amorphous InGaZnO₄ (a-InGaZnO₄), Zn atom (bonded to 5 O at 1.97 to 2.24 Å), defect-free quenched configuration #6 by r²SCAN with semicore states (remark: such values missed their lab check; a learned potential made the glass) -> ⁶⁷Zn NQCC (C_Q) 22.9 MHz